DFT results

According to r2SCAN, niobium on a zirconium site at a coherent twin boundary on (111) passing through the cation plane in cubic ZrN (Fm-3m) has a Bader charge on Nb at the site closest to the fault plane of 1.39 e, a dNN(Nb), site closest to fault plane of 2.311 angstrom, a Bader charge of Nb far from the fault of 1.59 e, a Nb nearest-neighbour distance far from the fault plane of 2.302 angstrom and a relaxation volume far from the fault of -2.7 Å³.